Simulation summary

When In₂AlN₃ (310) (space group Cmc2₁, no. 36) is calculated with r2SCAN, the surface energy is 1.72 J m-2.
When Pt₆Cu₃H (021) (space group Pmmn, no. 59) is calculated with r2SCAN, the workfunction is 5.35 eV.